First-principles data

Experimentally, unstrained HgSe (zinc blende, F-43m) has an electron mass of 0.03 m_e. r²SCAN+D3(BJ) predicts that cinnabar-type HgSe (P3221) (on the lattice of HgS) (remark: doubtful) has a mean electron mass of 0.60 electron masses.
HLE17 predicts that NaNbS₂ (P6̄m2, #187) has a mean electron mass of 0.74 electron masses.